Computed values

PBE+D3(BJ) gives Bi<sub>2</sub>Te<sub>3</sub> [R-3m] (+1.2% biaxial strain in the (0001) plane) a minimum optical phonon frequency ω<sub>min</sub> at the Γ point (imaginary modes negative) of 42.01 1/cm.
PET-OMat-S (machine-learned potential) gives SnZrSr<sub>2</sub>O<sub>6</sub> [Fm-3m] a minimum optical phonon frequency ω<sub>min</sub> at the Γ point (imaginary modes negative) of -158.1 1/cm.
SevenNet-0 (machine-learned potential) gives NbNF [Pmn2<sub>1</sub>] a minimum optical phonon frequency ω<sub>min</sub> at the Γ point (imaginary modes negative) of 96.46 1/cm.
PET-MAD-S 1.6 (machine-learned potential) gives Pt<sub>3</sub>La<sub>3</sub>As<sub>4</sub> [I-43d] a minimum optical phonon frequency ω<sub>min</sub> at the Γ point (imaginary modes negative) of 48.36 1/cm.
DFT-PBEsol predicts that BaFCl [P4/nmm] (-1% biaxial strain in the (100) plane) has a minimum optical phonon frequency ω<sub>min</sub> at the Γ point (imaginary modes negative) of 81.10 1/cm, an orientationally averaged electronic relative permittivity ε<sub>r</sub>,∞ of 3.092 and a directionally averaged long-wavelength refractive index of 1.758. Experiment gives unstrained BaFCl (tetragonal, P4/nmm) a refractive index of 1.64 (at 589 nm).
EAM (force field) predicts that Ni<sub>2</sub>Pd [P6<sub>3</sub>/mmc] has a minimum optical phonon frequency ω<sub>min</sub> at the Γ point (imaginary modes negative) of -79.65 1/cm.
DFT-PBEsol predicts that GeSiN2O [P21] (+0.75% biaxial strain in the (010) plane) has a minimum optical phonon frequency ω<sub>min</sub> at the Γ point (imaginary modes negative) of 156.4 1/cm, an orientationally averaged electronic relative permittivity ε<sub>r</sub>,∞ of 3.704 and a directionally averaged long-wavelength refractive index of 1.925.
PET-OMat-S (machine-learned potential) predicts that CdKSb [P4/nmm] (+3% biaxial strain in the (001) plane) has a minimum optical phonon frequency ω<sub>min</sub> at the Γ point (imaginary modes negative) of 44.24 1/cm.
DFT-PBE gives chalcopyrite AlAgTe<sub>2</sub> (-0.8% biaxial strain in the (001) plane) a minimum optical phonon frequency ω<sub>min</sub> at the Γ point (imaginary modes negative) of 31.47 1/cm.
MACE-MPA-0 (machine-learned potential) gives IrTiSr<sub>2</sub>O<sub>6</sub> [P4/mmm] a minimum optical phonon frequency ω<sub>min</sub> at the Γ point (imaginary modes negative) of -81.95 1/cm.
Stillinger-Weber (force field) gives CdZnSe2 [P3m1] (+1% biaxial strain in the (0001) plane) a minimum optical phonon frequency ω<sub>min</sub> at the Γ point (imaginary modes negative) of 72.72 1/cm.
DFT-PBE gives Ti3CN2 [P-3m1] (+1% biaxial strain in the (0001) plane) a minimum optical phonon frequency ω<sub>min</sub> at the Γ point (imaginary modes negative) of 160.3 1/cm.
DFT (LDA) gives ordered Mg<sub>0.5</sub>Zn<sub>0.5</sub>O [P-4m2] (-1.2% biaxial strain in the (100) plane) (remark: doubtful) a minimum optical phonon frequency ω<sub>min</sub> at the Γ point (imaginary modes negative) of 189.7 1/cm.
PET-OMAD-S (machine-learned potential) predicts that CuO [P4<sub>2</sub>/mmc] has a minimum optical phonon frequency ω<sub>min</sub> at the Γ point (imaginary modes negative) of 162.4 1/cm.
DFT-PBEsol predicts that YSi2TaO8 [I-4m2] (+4.5% shear strain between [001] and [110]) has a minimum optical phonon frequency ω<sub>min</sub> at the Γ point (imaginary modes negative) of 111.5 1/cm, an orientationally averaged electronic relative permittivity ε<sub>r</sub>,∞ of 4.195 and a directionally averaged long-wavelength refractive index of 2.048.
DFT-r2SCAN predicts that ScAlN2 [R-3m] has a minimum optical phonon frequency ω<sub>min</sub> at the Γ point (imaginary modes negative) of 220.4 1/cm.